Q: What does r2SCAN meta-GGA give for orthorhombic AlGaSc2 (Pmma)?
A: The states at the Fermi level is 0.39 per eV per atom.

Task: estimate the r2SCAN meta-GGA result for orthorhombic Au4S3Tl2 (Pmmn).
Answer: hole mass (along c) 0.20 m_e, hole mass (along a) 0.72 m_e and hole mass (along b) 0.94 m_e

Q: What does r2SCAN+U give for monoclinic F6LiNaW (C2/c)?
A: The volume is 12.8 Å³ per atom.

Q: What does r2SCAN meta-GGA give for monoclinic Ag2Ca8Ga (Cm)?
A: The resistivity times mean free path along worst axis is 51.1 ×10⁻¹⁶ Ω m² and the spin polarisation of current is 27 %.